Computed values

Calculations on a sheet of HfZrS₂Se₂ (C2/m) (3 layers) with r2SCAN+D3(BJ) yield a mean NN distance of 2.584 Å, a thickness t measured between outermost atomic centres of 15.34 Å and a mean layer spacing of 6.080 Å. Calculations on a (11-20) slab of Ru₂Ir₂Co (R3m) (6.7 Å film) with PBEsol yield a mean NN distance of 2.501 Å, a z_max − z_min of the slab's atomic positions of 5.122 Å and a smallest interatomic separation of 2.377 Å.